DFT results

Compound & Space group & System & Functional & Calculated VBM–CBM gap [eV] \\
\hline
Mg$_{5}$Bi & - & (10$\bar{1}$0) thin film, about 8 Å thick ({11-20} on the underlying hexagonal axes), with Cd for the outermost Mg & hybrid DFT (HSE06) & 0.00 \\
TiPtSi2 & Pmn21 & - & hybrid DFT (HSE06) & 0.00 \\